Relaxed structures from a DFT study of Sb at the Σ13 (431)[-111] symmetric tilt grain boundary in bcc Mo

They can include metastable forms and reference structures, such as a clean host or a free molecule. Learned potentials proposed many of the starting structures, and made any amorphous part.

A periodic cell (Mo159Sb), relaxed in r2SCAN with the first 24 atoms held:
160
Lattice="10.9146 0 0 -4.5478 9.2756 0 0 0 25.2111" pbc="T T T"
Mo 1.447 1.663 0.618
Mo 4.175 1.663 0.618
Mo 6.904 1.663 0.618
Mo 9.633 1.663 0.618
Mo -2.049 4.208 0.898
Mo 0.68 4.208 0.898
Mo 3.409 4.208 0.898
Mo 6.138 4.208 0.898
Mo -2.865 6.838 1.715
Mo -0.137 6.838 1.715
Mo 2.592 6.838 1.715
Mo 5.321 6.838 1.715
Mo -0.591 2.2 23.496
Mo 2.138 2.2 23.496
Mo 4.866 2.2 23.496
Mo 7.595 2.2 23.496
Mo -4.323 8.845 24.313
Mo -1.594 8.845 24.313
Mo 1.135 8.845 24.313
Mo 3.864 8.845 24.313
Mo -0.827 6.301 24.593
Mo 1.902 6.301 24.593
Mo 4.63 6.301 24.593
Mo 7.359 6.301 24.593
Mo -3.893 9.241 2.325
Mo -1.164 9.24 2.326
Mo 1.565 9.241 2.325
Mo 4.293 9.241 2.325
Mo -0.266 2.514 2.939
Mo 2.462 2.515 2.939
Mo 5.192 2.515 2.939
Mo 7.921 2.513 2.942
Mo -1.122 4.972 3.453
Mo 1.606 4.972 3.453
Mo 4.333 4.971 3.452
Mo 7.064 4.971 3.45
Mo -2.056 7.475 4.16
Mo 0.677 7.473 4.155
Mo 3.402 7.476 4.154
Mo 6.132 7.47 4.152
Mo 1.58 0.701 4.77
Mo 4.311 0.702 4.769
Mo 7.039 0.702 4.77
Mo 9.77 0.7 4.773
Mo 0.659 3.204 5.371
Mo 3.386 3.203 5.373
Mo 6.114 3.204 5.373
Mo 8.844 3.204 5.372
Mo -0.221 5.688 5.963
Mo 2.508 5.688 5.968
Mo 5.237 5.695 5.958
Mo 7.965 5.687 5.965
Mo -3.882 8.203 6.636
Mo -1.152 8.197 6.622
Mo 1.57 8.201 6.633
Mo 4.304 8.201 6.629
Mo -0.22 1.414 7.222
Mo 2.511 1.413 7.219
Mo 5.242 1.411 7.222
Mo 7.97 1.411 7.222
Mo -1.133 3.904 7.835
Mo 1.584 3.918 7.826
Mo 4.318 3.911 7.826
Mo 7.039 3.91 7.825
Mo -2.057 6.404 8.428
Mo 0.676 6.418 8.439
Mo 3.406 6.411 8.437
Mo 6.124 6.407 8.437
Mo -2.992 8.896 9.102
Mo -0.258 8.92 9.129
Mo 2.487 8.918 9.132
Mo 5.194 8.913 9.145
Mo 3.441 2.133 9.635
Mo 0.714 2.093 9.665
Mo 6.173 2.104 9.655
Mo 8.89 2.108 9.656
Mo 7.973 4.639 10.268
Mo -0.22 4.665 10.284
Mo 2.516 4.668 10.267
Mo 5.252 4.655 10.288
Mo -1.251 7.021 10.853
Mo 6.928 7.032 10.885
Mo 1.498 7.067 10.879
Mo 4.201 7.056 10.894
Mo 5.325 0.422 11.67
Mo 7.968 0.419 11.693
Mo 10.616 0.378 11.691
Sb 2.531 0.424 11.823
Mo -1.011 2.951 11.992
Mo 4.463 2.966 11.993
Mo 7.19 2.963 11.995
Mo 1.719 3.06 12.01
Mo -3.31 7.562 13.243
Mo -0.567 7.63 13.217
Mo 2.169 7.614 13.225
Mo 4.888 7.602 13.229
Mo 0.194 5.098 13.509
Mo 2.93 5.066 13.51
Mo 5.648 5.054 13.497
Mo 8.395 5.062 13.504
Mo 6.494 2.442 14.334
Mo 9.216 2.443 14.332
Mo 1.03 2.471 14.355
Mo 3.77 2.469 14.36
Mo 7.515 0.034 14.941
Mo 10.242 0.039 14.943
Mo 2.051 0.037 14.975
Mo 4.791 0.042 14.957
Mo 6.612 6.753 15.548
Mo -1.569 6.765 15.557
Mo 1.151 6.766 15.551
Mo 3.885 6.763 15.557
Mo -0.719 4.307 16.072
Mo 2.006 4.312 16.075
Mo 4.738 4.3 16.068
Mo 7.471 4.303 16.068
Mo 0.21 1.803 16.782
Mo 2.944 1.802 16.788
Mo 5.678 1.797 16.782
Mo 8.403 1.797 16.774
Mo -3.414 8.575 17.375
Mo -0.686 8.571 17.393
Mo 2.039 8.571 17.386
Mo 4.77 8.569 17.385
Mo -2.495 6.069 17.987
Mo 0.233 6.07 17.99
Mo 2.962 6.069 17.988
Mo 5.694 6.068 17.992
Mo -1.615 3.581 18.581
Mo 1.112 3.582 18.584
Mo 3.842 3.58 18.581
Mo 6.574 3.58 18.58
Mo 10.236 1.065 19.25
Mo 2.048 1.067 19.253
Mo 4.779 1.067 19.253
Mo 7.508 1.065 19.25
Mo -1.621 7.854 19.839
Mo 1.111 7.854 19.841
Mo 3.839 7.855 19.84
Mo 6.566 7.853 19.843
Mo -0.697 5.351 20.442
Mo 2.034 5.35 20.442
Mo 4.762 5.35 20.441
Mo 7.491 5.35 20.444
Mo 0.219 2.847 21.058
Mo 2.949 2.848 21.058
Mo 5.678 2.847 21.056
Mo 8.407 2.847 21.056
Mo 1.151 0.341 21.76
Mo 3.88 0.341 21.759
Mo 6.609 0.341 21.759
Mo 9.336 0.341 21.76
Mo -2.54 7.158 22.272
Mo 0.189 7.158 22.271
Mo 2.918 7.158 22.271
Mo 5.646 7.158 22.27
Mo -1.62 4.608 22.887
Mo 1.109 4.607 22.885
Mo 3.839 4.608 22.887
Mo 6.567 4.607 22.884

A periodic cell (Mo159Sb), relaxed in r2SCAN with the first 24 atoms held:
160
Lattice="10.9146 0 0 -4.5478 9.2756 0 0 0 25.2111" pbc="T T T"
Mo 1.447 1.663 0.618
Mo 4.175 1.663 0.618
Mo 6.904 1.663 0.618
Mo 9.633 1.663 0.618
Mo -2.049 4.208 0.898
Mo 0.68 4.208 0.898
Mo 3.409 4.208 0.898
Mo 6.138 4.208 0.898
Mo -2.865 6.838 1.715
Mo -0.137 6.838 1.715
Mo 2.592 6.838 1.715
Mo 5.321 6.838 1.715
Mo -0.591 2.2 23.496
Mo 2.138 2.2 23.496
Mo 4.866 2.2 23.496
Mo 7.595 2.2 23.496
Mo -4.323 8.845 24.313
Mo -1.594 8.845 24.313
Mo 1.135 8.845 24.313
Mo 3.864 8.845 24.313
Mo -0.827 6.301 24.593
Mo 1.902 6.301 24.593
Mo 4.63 6.301 24.593
Mo 7.359 6.301 24.593
Mo -3.893 9.245 2.328
Mo -1.164 9.245 2.326
Mo 1.563 9.246 2.326
Mo 4.293 9.246 2.327
Mo -0.263 2.52 2.938
Mo 2.464 2.521 2.938
Mo 5.193 2.521 2.939
Mo 7.92 2.519 2.937
Mo -1.123 4.975 3.448
Mo 1.607 4.981 3.455
Mo 4.337 4.98 3.452
Mo 7.064 4.981 3.451
Mo -2.053 7.487 4.159
Mo 0.675 7.485 4.152
Mo 3.406 7.485 4.153
Mo 6.134 7.484 4.154
Mo 1.582 0.715 4.77
Mo 4.311 0.716 4.773
Mo 7.04 0.718 4.773
Mo 9.767 0.717 4.773
Mo 0.663 3.215 5.374
Mo 3.391 3.216 5.371
Mo 6.121 3.216 5.372
Mo 8.848 3.225 5.367
Mo -0.222 5.705 5.951
Mo 2.514 5.703 5.952
Mo 5.232 5.708 5.969
Mo 7.967 5.707 5.961
Mo -3.885 8.226 6.632
Mo -1.161 8.226 6.627
Mo 1.579 8.226 6.613
Mo 4.311 8.223 6.618
Mo -0.215 1.437 7.226
Mo 2.523 1.425 7.241
Mo 5.236 1.437 7.231
Mo 7.972 1.434 7.231
Mo -1.138 3.931 7.832
Mo 1.601 3.924 7.821
Mo 4.332 3.925 7.817
Mo 7.05 3.93 7.825
Mo 0.654 6.421 8.344
Mo -2.07 6.442 8.422
Mo 6.138 6.446 8.431
Mo 3.416 6.451 8.422
Mo -2.99 8.96 9.148
Mo 2.513 8.988 9.117
Mo -0.238 8.936 9.171
Mo 5.217 8.957 9.153
Mo 0.713 2.132 9.67
Mo 3.443 2.127 9.672
Mo 6.181 2.136 9.671
Mo 8.919 2.15 9.671
Mo 2.563 4.641 10.24
Mo -0.195 4.695 10.28
Mo 5.268 4.683 10.265
Mo 7.977 4.68 10.263
Mo -1.37 7.091 10.885
Sb 1.385 7.093 10.864
Mo 4.221 7.089 10.866
Mo 6.907 7.096 10.886
Mo -0.208 0.46 11.742
Mo 2.494 0.464 11.738
Mo 5.261 0.514 11.78
Mo 7.99 0.485 11.759
Mo -0.996 2.992 11.996
Mo 1.736 3.01 12.004
Mo 4.465 3.002 12.001
Mo 7.198 3.008 11.998
Mo -3.302 7.585 13.229
Mo -0.582 7.563 13.225
Mo 4.888 7.58 13.22
Mo 2.193 7.553 13.297
Mo 5.666 5.041 13.546
Mo 8.381 5.038 13.542
Mo 0.184 5.012 13.601
Mo 2.942 4.995 13.607
Mo 1.028 2.399 14.323
Mo 3.758 2.406 14.328
Mo 6.484 2.408 14.322
Mo 9.21 2.403 14.325
Mo 4.768 0 14.928
Mo 7.503 -0.001 14.933
Mo 10.228 0.003 14.934
Mo -2.494 9.275 14.931
Mo -1.583 6.744 15.563
Mo 1.15 6.739 15.569
Mo 3.889 6.733 15.579
Mo 6.602 6.738 15.565
Mo -0.714 4.275 16.075
Mo 2.015 4.268 16.094
Mo 4.749 4.269 16.087
Mo 7.47 4.276 16.075
Mo 0.212 1.767 16.773
Mo 2.94 1.768 16.774
Mo 5.67 1.768 16.768
Mo 8.396 1.777 16.773
Mo -3.425 8.549 17.388
Mo -0.695 8.546 17.39
Mo 2.035 8.548 17.39
Mo 4.761 8.551 17.388
Mo -2.498 6.043 17.992
Mo 0.227 6.043 17.997
Mo 2.96 6.044 17.998
Mo 5.69 6.045 17.998
Mo -1.618 3.554 18.582
Mo 1.111 3.557 18.586
Mo 3.842 3.555 18.587
Mo 6.57 3.557 18.587
Mo 2.047 1.048 19.251
Mo 4.776 1.047 19.25
Mo 7.503 1.048 19.252
Mo 10.232 1.048 19.251
Mo -1.621 7.839 19.841
Mo 1.108 7.84 19.844
Mo 3.837 7.84 19.844
Mo 6.565 7.84 19.841
Mo -0.698 5.338 20.444
Mo 2.032 5.336 20.445
Mo 4.76 5.336 20.445
Mo 7.49 5.337 20.444
Mo 0.219 2.834 21.055
Mo 2.949 2.835 21.057
Mo 5.677 2.835 21.057
Mo 8.406 2.835 21.055
Mo 1.149 0.333 21.761
Mo 3.878 0.333 21.761
Mo 6.606 0.332 21.761
Mo 9.335 0.332 21.761
Mo 2.916 7.15 22.272
Mo -2.542 7.151 22.272
Mo 0.187 7.15 22.271
Mo 5.645 7.15 22.272
Mo -1.62 4.603 22.887
Mo 1.11 4.603 22.886
Mo 3.838 4.603 22.887
Mo 6.568 4.602 22.885

A periodic cell (Mo159Sb), relaxed in r2SCAN with the first 24 atoms held:
160
Lattice="10.9146 0 0 -4.5478 9.2756 0 0 0 25.2111" pbc="T T T"
Mo 1.447 1.663 0.618
Mo 4.175 1.663 0.618
Mo 6.904 1.663 0.618
Mo 9.633 1.663 0.618
Mo -2.049 4.208 0.898
Mo 0.68 4.208 0.898
Mo 3.409 4.208 0.898
Mo 6.138 4.208 0.898
Mo -2.865 6.838 1.715
Mo -0.137 6.838 1.715
Mo 2.592 6.838 1.715
Mo 5.321 6.838 1.715
Mo -0.591 2.2 23.496
Mo 2.138 2.2 23.496
Mo 4.866 2.2 23.496
Mo 7.595 2.2 23.496
Mo -4.323 8.845 24.313
Mo -1.594 8.845 24.313
Mo 1.135 8.845 24.313
Mo 3.864 8.845 24.313
Mo -0.827 6.301 24.593
Mo 1.902 6.301 24.593
Mo 4.63 6.301 24.593
Mo 7.359 6.301 24.593
Mo -3.889 9.244 2.324
Mo -1.164 9.246 2.327
Mo 1.565 9.246 2.328
Mo 4.292 9.245 2.325
Mo -0.265 2.519 2.936
Mo 2.465 2.524 2.944
Mo 5.196 2.523 2.94
Mo 7.921 2.526 2.939
Mo -1.116 4.98 3.456
Mo 1.608 4.982 3.456
Mo 4.339 4.981 3.452
Mo 7.068 4.982 3.454
Mo -2.05 7.488 4.157
Mo 0.677 7.489 4.157
Mo 3.409 7.489 4.155
Mo 6.135 7.487 4.155
Mo 1.589 0.72 4.773
Mo 4.315 0.72 4.77
Mo 7.046 0.718 4.774
Mo 9.777 0.728 4.767
Mo 0.669 3.227 5.376
Mo 3.395 3.222 5.368
Mo 6.116 3.224 5.381
Mo 8.855 3.223 5.371
Mo -0.215 5.714 5.963
Mo 2.516 5.713 5.951
Mo 5.247 5.707 5.961
Mo 7.975 5.712 5.963
Mo -3.881 8.225 6.63
Mo -1.144 8.223 6.64
Mo 1.572 8.234 6.63
Mo 4.313 8.227 6.628
Mo -0.215 1.433 7.223
Mo 2.515 1.431 7.219
Mo 5.247 1.442 7.227
Mo 7.977 1.433 7.227
Mo -1.136 3.935 7.83
Mo 1.586 3.934 7.812
Mo 4.32 3.94 7.84
Mo 7.074 3.937 7.818
Mo 0.684 6.442 8.432
Mo 6.162 6.447 8.426
Mo -2.043 6.452 8.437
Mo 3.428 6.489 8.377
Mo -2.983 8.945 9.146
Mo -0.257 8.97 9.14
Mo 2.472 8.97 9.151
Mo 5.214 8.956 9.161
Mo 0.712 2.116 9.656
Mo 3.441 2.086 9.663
Mo 6.185 2.129 9.666
Mo 8.899 2.127 9.666
Mo 5.358 4.68 10.245
Mo -0.215 4.692 10.274
Mo 8.013 4.68 10.267
Sb 2.604 4.759 10.38
Mo -1.251 7.099 10.882
Mo 4.222 7.095 10.873
Mo 6.958 7.093 10.886
Mo 1.448 7.201 10.88
Mo 7.955 0.439 11.738
Mo 10.664 0.407 11.727
Mo 2.493 0.431 11.751
Mo 5.23 0.466 11.759
Mo 1.702 2.893 12.035
Mo -0.999 2.972 11.99
Mo 4.453 3.014 11.987
Mo 7.196 2.986 11.993
Mo -3.294 7.577 13.233
Mo -0.567 7.56 13.231
Mo 2.16 7.564 13.233
Mo 4.891 7.578 13.226
Mo 5.664 5.038 13.548
Mo 8.377 5.03 13.535
Mo 0.183 5.008 13.569
Mo 2.924 5.007 13.639
Mo 1.002 2.382 14.326
Mo 3.758 2.409 14.324
Mo 6.47 2.406 14.308
Mo 9.203 2.401 14.323
Mo -2.506 9.274 14.945
Mo 0.22 9.273 14.932
Mo 2.946 9.272 14.929
Mo 5.675 9.271 14.943
Mo -1.588 6.735 15.566
Mo 1.137 6.741 15.572
Mo 3.871 6.731 15.566
Mo 6.599 6.732 15.561
Mo -0.722 4.268 16.071
Mo 2.006 4.268 16.079
Mo 4.747 4.267 16.087
Mo 7.463 4.268 16.072
Mo 0.201 1.765 16.784
Mo 2.931 1.768 16.768
Mo 5.664 1.766 16.768
Mo 8.387 1.769 16.768
Mo -3.429 8.543 17.391
Mo -0.7 8.547 17.391
Mo 2.029 8.546 17.387
Mo 4.754 8.544 17.388
Mo -2.502 6.041 17.99
Mo 0.224 6.042 17.993
Mo 2.953 6.042 17.994
Mo 5.683 6.041 17.994
Mo -1.624 3.556 18.584
Mo 1.107 3.556 18.586
Mo 3.836 3.554 18.582
Mo 6.567 3.554 18.583
Mo 4.771 1.047 19.248
Mo 7.499 1.046 19.249
Mo 10.228 1.046 19.248
Mo 2.045 1.045 19.253
Mo -1.624 7.837 19.843
Mo 1.104 7.838 19.843
Mo 3.834 7.839 19.842
Mo 6.562 7.836 19.841
Mo -0.701 5.335 20.444
Mo 2.028 5.335 20.444
Mo 4.756 5.334 20.442
Mo 7.486 5.335 20.444
Mo 0.217 2.833 21.054
Mo 2.946 2.833 21.057
Mo 5.675 2.834 21.056
Mo 8.404 2.833 21.053
Mo 1.146 0.332 21.759
Mo 3.876 0.331 21.763
Mo 6.604 0.331 21.761
Mo 9.332 0.331 21.762
Mo -2.544 7.15 22.272
Mo 0.185 7.149 22.271
Mo 2.914 7.148 22.272
Mo 5.643 7.149 22.271
Mo -1.62 4.602 22.886
Mo 1.108 4.602 22.886
Mo 3.838 4.603 22.886
Mo 6.567 4.602 22.885

A periodic cell (Mo159Sb), relaxed in r2SCAN with the first 24 atoms held:
160
Lattice="10.9146 0 0 -4.5478 9.2756 0 0 0 25.2111" pbc="T T T"
Mo 1.447 1.663 0.618
Mo 4.175 1.663 0.618
Mo 6.904 1.663 0.618
Mo 9.633 1.663 0.618
Mo -2.049 4.208 0.898
Mo 0.68 4.208 0.898
Mo 3.409 4.208 0.898
Mo 6.138 4.208 0.898
Mo -2.865 6.838 1.715
Mo -0.137 6.838 1.715
Mo 2.592 6.838 1.715
Mo 5.321 6.838 1.715
Mo -0.591 2.2 23.496
Mo 2.138 2.2 23.496
Mo 4.866 2.2 23.496
Mo 7.595 2.2 23.496
Mo -4.323 8.845 24.313
Mo -1.594 8.845 24.313
Mo 1.135 8.845 24.313
Mo 3.864 8.845 24.313
Mo -0.827 6.301 24.593
Mo 1.902 6.301 24.593
Mo 4.63 6.301 24.593
Mo 7.359 6.301 24.593
Mo -3.894 9.243 2.322
Mo -1.167 9.244 2.328
Mo 1.561 9.243 2.327
Mo 4.29 9.244 2.33
Mo -0.269 2.519 2.938
Mo 2.46 2.518 2.938
Mo 5.188 2.519 2.938
Mo 7.917 2.519 2.937
Mo -1.126 4.976 3.451
Mo 1.603 4.976 3.451
Mo 4.332 4.977 3.45
Mo 7.061 4.976 3.452
Mo -2.058 7.481 4.154
Mo 0.67 7.481 4.155
Mo 3.399 7.478 4.152
Mo 6.131 7.48 4.152
Mo 1.575 0.711 4.771
Mo 4.305 0.71 4.77
Mo 7.029 0.713 4.769
Mo 9.76 0.705 4.762
Mo 0.653 3.212 5.369
Mo 3.384 3.211 5.369
Mo 6.11 3.211 5.367
Mo 8.84 3.212 5.372
Mo -0.229 5.701 5.962
Mo 2.501 5.702 5.96
Mo 5.23 5.697 5.961
Mo 7.959 5.699 5.963
Mo -3.889 8.21 6.63
Mo -1.165 8.211 6.629
Mo 1.565 8.21 6.628
Mo 4.298 8.219 6.621
Mo -0.227 1.421 7.216
Mo 2.507 1.423 7.223
Mo 5.221 1.426 7.238
Mo 7.959 1.422 7.219
Mo -1.149 3.929 7.823
Mo 1.585 3.929 7.81
Mo 4.317 3.925 7.811
Mo 7.036 3.926 7.824
Mo -2.053 6.421 8.447
Mo 0.663 6.438 8.435
Mo 3.406 6.443 8.42
Mo 6.123 6.427 8.434
Mo -2.996 8.916 9.136
Mo -0.26 8.927 9.138
Mo 2.462 8.93 9.14
Mo 5.191 8.929 9.142
Mo 0.665 2.104 9.604
Mo 8.862 2.11 9.65
Mo 3.41 2.116 9.687
Mo 6.155 2.113 9.655
Mo 2.551 4.721 10.187
Mo -0.228 4.656 10.269
Mo 5.257 4.667 10.265
Mo 7.961 4.67 10.27
Mo -1.244 7.066 10.886
Mo 1.482 7.075 10.888
Mo 4.217 7.078 10.885
Mo 6.934 7.064 10.889
Mo 2.485 0.318 11.673
Mo 5.224 0.413 11.699
Mo 7.915 0.397 11.693
Mo 10.638 0.404 11.692
Mo -1.075 2.951 11.979
Sb 1.716 2.984 11.992
Mo 4.503 2.991 11.995
Mo 7.171 2.957 11.993
Mo -3.273 7.603 13.229
Mo -0.535 7.59 13.224
Mo 2.192 7.609 13.228
Mo 4.922 7.614 13.225
Mo 0.204 5.056 13.51
Mo 2.991 5.095 13.522
Mo 5.695 5.063 13.523
Mo 8.395 5.058 13.517
Mo 3.791 2.428 14.339
Mo 6.498 2.424 14.338
Mo 9.207 2.426 14.336
Mo 1.016 2.411 14.427
Mo 4.793 0.014 14.94
Mo 7.524 0.02 14.946
Mo 2.067 0.018 14.951
Mo 10.249 0.009 14.957
Mo -1.565 6.746 15.551
Mo 1.162 6.744 15.555
Mo 3.892 6.745 15.556
Mo 6.622 6.754 15.559
Mo -0.711 4.292 16.068
Mo 2.019 4.283 16.081
Mo 4.753 4.287 16.076
Mo 7.479 4.292 16.075
Mo 0.216 1.778 16.804
Mo 2.954 1.782 16.787
Mo 5.674 1.786 16.77
Mo 8.409 1.788 16.779
Mo -3.409 8.555 17.396
Mo -0.68 8.557 17.389
Mo 2.047 8.557 17.388
Mo 4.774 8.56 17.395
Mo -2.488 6.054 17.99
Mo 0.239 6.055 17.987
Mo 2.968 6.054 17.988
Mo 5.695 6.056 17.99
Mo -1.611 3.571 18.586
Mo 1.119 3.57 18.586
Mo 3.85 3.567 18.584
Mo 6.576 3.568 18.583
Mo 2.056 1.055 19.253
Mo 4.784 1.054 19.253
Mo 7.508 1.056 19.251
Mo 10.237 1.053 19.259
Mo -1.613 7.845 19.842
Mo 1.115 7.845 19.841
Mo 3.841 7.843 19.843
Mo 6.572 7.843 19.844
Mo -0.692 5.343 20.444
Mo 2.037 5.343 20.445
Mo 4.765 5.343 20.444
Mo 7.494 5.343 20.444
Mo 0.225 2.84 21.059
Mo 2.953 2.841 21.057
Mo 5.681 2.84 21.057
Mo 8.409 2.841 21.057
Mo 1.154 0.335 21.763
Mo 3.883 0.336 21.761
Mo 6.61 0.335 21.76
Mo 9.339 0.337 21.758
Mo -2.537 7.154 22.273
Mo 0.19 7.153 22.272
Mo 2.92 7.154 22.272
Mo 5.648 7.153 22.272
Mo -1.617 4.604 22.887
Mo 1.112 4.605 22.887
Mo 3.84 4.604 22.886
Mo 6.569 4.604 22.886

A periodic cell (Mo159Sb), relaxed in r2SCAN with the first 24 atoms held:
160
Lattice="10.9146 0 0 -4.5478 9.2756 0 0 0 25.2111" pbc="T T T"
Mo 1.447 1.663 0.618
Mo 4.175 1.663 0.618
Mo 6.904 1.663 0.618
Mo 9.633 1.663 0.618
Mo -2.049 4.208 0.898
Mo 0.68 4.208 0.898
Mo 3.409 4.208 0.898
Mo 6.138 4.208 0.898
Mo -2.865 6.838 1.715
Mo -0.137 6.838 1.715
Mo 2.592 6.838 1.715
Mo 5.321 6.838 1.715
Mo -0.591 2.2 23.496
Mo 2.138 2.2 23.496
Mo 4.866 2.2 23.496
Mo 7.595 2.2 23.496
Mo -4.323 8.845 24.313
Mo -1.594 8.845 24.313
Mo 1.135 8.845 24.313
Mo 3.864 8.845 24.313
Mo -0.827 6.301 24.593
Mo 1.902 6.301 24.593
Mo 4.63 6.301 24.593
Mo 7.359 6.301 24.593
Mo -3.89 9.243 2.331
Mo -1.16 9.245 2.335
Mo 1.568 9.243 2.332
Mo 4.297 9.244 2.328
Mo -0.262 2.518 2.944
Mo 2.468 2.519 2.943
Mo 5.197 2.52 2.942
Mo 7.926 2.519 2.945
Mo -1.113 4.984 3.456
Mo 1.613 4.977 3.457
Mo 4.342 4.977 3.454
Mo 7.07 4.976 3.458
Mo 3.413 7.479 4.15
Mo -2.047 7.481 4.16
Mo 0.681 7.485 4.165
Mo 6.133 7.485 4.165
Mo 1.591 0.711 4.778
Mo 4.315 0.71 4.773
Mo 7.048 0.713 4.764
Mo 9.776 0.711 4.774
Mo 0.665 3.21 5.375
Mo 3.404 3.205 5.384
Mo 6.121 3.217 5.377
Mo 8.853 3.212 5.379
Mo -0.218 5.693 5.966
Mo 2.519 5.688 5.955
Mo 5.248 5.701 5.963
Mo 7.975 5.7 5.968
Mo -3.865 8.215 6.637
Mo -1.153 8.214 6.642
Mo 1.579 8.203 6.598
Mo 4.313 8.213 6.634
Mo -0.196 1.428 7.232
Mo 2.523 1.431 7.234
Mo 5.258 1.417 7.24
Mo 7.983 1.45 7.21
Mo -1.121 3.937 7.833
Mo 1.599 3.917 7.828
Mo 4.329 3.932 7.832
Mo 7.056 3.942 7.833
Mo -2.046 6.435 8.447
Mo 0.692 6.434 8.436
Mo 3.426 6.379 8.417
Mo 6.156 6.438 8.442
Mo -2.963 8.944 9.161
Mo -0.284 8.931 9.178
Mo 5.28 8.948 9.161
Sb 2.507 8.929 9.258
Mo 0.734 2.126 9.675
Mo 3.445 2.122 9.677
Mo 8.908 2.125 9.672
Mo 6.163 2.198 9.69
Mo -0.203 4.659 10.265
Mo 2.534 4.658 10.276
Mo 5.259 4.689 10.287
Mo 7.994 4.693 10.271
Mo 1.445 6.988 10.947
Mo -1.253 7.079 10.905
Mo 4.2 7.107 10.879
Mo 6.95 7.077 10.894
Mo 2.515 0.446 11.752
Mo -0.184 0.46 11.758
Mo 5.249 0.479 11.809
Mo 8.014 0.517 11.898
Mo -0.995 2.997 11.988
Mo 1.733 2.987 11.997
Mo 4.455 3.001 12.005
Mo 7.192 3.028 12.006
Mo -3.305 7.592 13.231
Mo -0.583 7.591 13.242
Mo 2.143 7.585 13.244
Mo 4.877 7.577 13.22
Mo 2.923 5.048 13.531
Mo 0.196 5.054 13.51
Mo 5.649 5.057 13.534
Mo 8.383 5.053 13.53
Mo 1.019 2.423 14.322
Mo 3.753 2.416 14.319
Mo 6.479 2.431 14.322
Mo 9.205 2.432 14.316
Mo 2.03 0.019 14.937
Mo 4.766 0.019 14.932
Mo 7.495 0.023 14.929
Mo 10.213 0.018 14.918
Mo -1.584 6.748 15.559
Mo 3.869 6.748 15.556
Mo 6.596 6.748 15.557
Mo 1.145 6.75 15.56
Mo -0.722 4.288 16.072
Mo 2.002 4.284 16.065
Mo 4.732 4.284 16.071
Mo 7.463 4.287 16.07
Mo 0.2 1.782 16.763
Mo 2.931 1.782 16.766
Mo 5.659 1.781 16.768
Mo 8.388 1.783 16.764
Mo -3.433 8.56 17.38
Mo -0.703 8.556 17.387
Mo 2.026 8.558 17.387
Mo 4.755 8.56 17.38
Mo -2.506 6.054 17.988
Mo 0.224 6.052 17.989
Mo 2.953 6.054 17.988
Mo 5.68 6.055 17.987
Mo -1.623 3.566 18.577
Mo 1.107 3.565 18.578
Mo 3.835 3.567 18.577
Mo 6.564 3.567 18.579
Mo 2.041 1.057 19.245
Mo 4.769 1.058 19.246
Mo 7.499 1.057 19.246
Mo 10.226 1.056 19.245
Mo -1.625 7.846 19.836
Mo 1.104 7.846 19.837
Mo 3.833 7.845 19.837
Mo 6.561 7.847 19.837
Mo -0.701 5.343 20.438
Mo 2.028 5.342 20.44
Mo 4.756 5.342 20.439
Mo 7.484 5.343 20.439
Mo 0.216 2.84 21.052
Mo 2.944 2.84 21.054
Mo 5.673 2.84 21.053
Mo 8.402 2.84 21.053
Mo 1.147 0.335 21.759
Mo 3.876 0.336 21.758
Mo 6.604 0.336 21.758
Mo 9.333 0.336 21.758
Mo -2.543 7.154 22.269
Mo 0.185 7.154 22.268
Mo 2.913 7.153 22.27
Mo 5.642 7.153 22.269
Mo -1.622 4.604 22.882
Mo 1.106 4.606 22.884
Mo 3.837 4.605 22.882
Mo 6.565 4.605 22.883
